Calculated properties

When dissolved Cd in ScAl (Pm-3m) (rich limits set by the pure elements or spontaneous vacancies, ignoring other compounds) is calculated with RPBE on r²SCAN geometries (remark: the same calculation in r2SCAN missed its lab check; this route is in doubt), the activation energy for Sc-vacancy-mediated diffusion at equilibrium under Sc-rich conditions, referenced to the most stable site is 3.91 eV, the equilibrium activation energy Q for diffusion via Al vacancies in the Sc-rich limit, measured from its lowest-energy site is 2.80 eV, the equilibrium activation energy Q for diffusion via Sc vacancies in the Al-rich limit, measured from its lowest-energy site is 1.36 eV and the activation energy for Al-vacancy-mediated diffusion at equilibrium under Al-rich conditions, referenced to the most stable site is 3.72 eV.